Simulation summary

Crystal  Case  Theory  Remark  0 K thermochemical limit for the reaction [eV]
dissociative electron capture by gaseous Fe(C2H4)(CO)3 to form the Fe(C2H4)(CO)2⁻ anion and neutral CO  -  r2SCAN-D4//ωB97X-D3(BJ)  not checked against measurements; a ground state's spin is unsure  -0.31
the gas-phase dissociative electron attachment e⁻ + SnF4(OH2) → SnF3(OH2) + F⁻  -  B2GP-PLYP-D3(BJ)//ωB97X-D3(BJ)  not checked against measurements  1.33
H-atom loss on electron ionization of gaseous N2H (products: N2⁺ + H + 2 e⁻)  parent molecule: diazenyl radical  PBE0-D3(BJ)//ωB97X-D3(BJ)  not checked against measurements; the neutral has a lower form  15.63
gas-phase dissociative electron attachment e⁻ + SiCpMe3 → SiMe3 + Cp⁻  -  r2SCAN-D4//ωB97X-D3(BJ)  not checked against measurements  1.27